{"formula": "Cr2O3F", "sg": "#26", "xc": "r2SCAN+U", "average volume per atom [Å³ per atom]": 11}